Crystal, Symmetry, Case, Theory, Remark, Result
monoclinic gallium(III) oxide, -, "defect pair of a missing Ga atom and a Si substitutional on Ga, charge -1, spin 1/2, on the Ga site with 4 O at a mean 1.84 Å and the Ga site with 4 O at a mean 1.84 Å, about Cs symmetry, nucleus: Ga with 4 O at 1.83 to 1.87 Å, 4.14 Å from the atom with the most spin, mean of 2 alike", hybrid DFT (HSE06), this charge is never the stable one, Voronoi spin population of the atom 0.000 electrons; d-projected spin magnetization within the atom's PAW sphere 0.001 electrons
diamond cubic silicon, Fd-3m, "defect pair of a C substitutional and an Au substitutional, charge 0, spin 1/2, about Cs symmetry, nucleus: Si with 4 Si at 2.35 to 2.38 Å, 7.63 Å from the atom with the most spin, mean of 2 alike", hybrid DFT (HSE06), -, Voronoi spin population of the atom 0.016 electrons; s contribution to the site's PAW-sphere spin magnetisation 0.001 electrons; Np↑ − Np↓ in the atom's PAW sphere 0.006 electrons; d-projected spin magnetization within the atom's PAW sphere 0.001 electrons